Task: estimate the DFT-HSE06 result for V4NbC4 (I4/m, tetragonal) (remark: without LO-TO splitting).
Answer: highest-frequency Γ mode without LO–TO splitting 734 1/cm

Task: estimate the MACE-MPA-0 (machine-learned potential) result for BaSrMgB2O6 (Cm, monoclinic) (remark: without LO-TO splitting).
Answer: highest-frequency Γ mode without LO–TO splitting 1180 1/cm

Task: estimate the MACE-MPA-0+D3(BJ) (machine-learned potential) result for MgHg2Zn3S6 (P3m1, trigonal) (remark: without LO-TO splitting).
Answer: highest-frequency Γ mode without LO–TO splitting 359 1/cm

Q: What does BEEF-vdW give for CaLa2Ga3 (P4/mmm, tetragonal) (remark: without LO-TO splitting)?
A: The highest-frequency Γ mode without LO–TO splitting is 172 1/cm.

Q: What does Stillinger-Weber (force field) give for HgZn2Te3 (P3m1, trigonal) (applied [1-100]–[11-20] shear of +3.6%) (remark: without LO-TO splitting)?
A: The highest-frequency Γ mode without LO–TO splitting is 271 1/cm.

Q: What does DFT-PBEsol give for NiP2 (P21/c, monoclinic) (remark: without LO-TO splitting)?
A: The highest-frequency Γ mode without LO–TO splitting is 493 1/cm.

Q: What does DFT-PBEsol give for ordered Si0.5Ge0.125Sn0.375 (Pmm2, orthorhombic) (pressure: 1 GPa) (remark: without LO-TO splitting)?
A: The highest-frequency Γ mode without LO–TO splitting is 435 1/cm.

Q: What does DFT-PBEsol give for Co2NiAl3 (C2/m, monoclinic) (remark: without LO-TO splitting)?
A: The highest-frequency Γ mode without LO–TO splitting is 409 1/cm.

Q: What does rVV10 give for GeBi2Se4 (R-3m, rhombohedral) (pressure: 0.5 GPa) (remark: without LO-TO splitting)?
A: The highest-frequency Γ mode without LO–TO splitting is 174 1/cm.

Q: What does DFT-PBEsol give for InGeSb2 (R-3m) (on the lattice of InSnSb2) (remark: without LO-TO splitting)?
A: The highest-frequency Γ mode without LO–TO splitting is 117 1/cm.

Task: estimate the r2SCAN+D3(BJ) result for NaLi2BrI2 (I4/mmm, tetragonal) (pressure: 4 GPa) (remark: without LO-TO splitting).
Answer: highest-frequency Γ mode without LO–TO splitting 236 1/cm

Task: estimate the DFT-PBEsol result for MgCu2In2S5 (Cm, monoclinic) ((010)-plane biaxial strain: +3%) (remark: without LO-TO splitting).
Answer: highest-frequency Γ mode without LO–TO splitting 352 1/cm

Q: What does CHGNet 0.3.0 (machine-learned potential) give for Mg2ScSn (P4/mmm, tetragonal) (remark: without LO-TO splitting)?
A: The highest-frequency Γ mode without LO–TO splitting is 128 1/cm.

Q: What does DFT-PBEsol give for YScIn2N4 (I4/mmm, tetragonal) (pressure: 8 GPa) (remark: without LO-TO splitting)?
A: The highest-frequency Γ mode without LO–TO splitting is 514 1/cm.

Task: estimate the DFT-r2SCAN result for Sc2AgIn (Fm-3m) (remark: without LO-TO splitting).
Answer: highest-frequency Γ mode without LO–TO splitting 199 1/cm

Task: estimate the HSE12 result for Sr2CuO3 (Immm, orthorhombic) (+2.4% biaxial (001) strain at constant perpendicular cell length) (remark: without LO-TO splitting).
Answer: highest-frequency Γ mode without LO–TO splitting 491 1/cm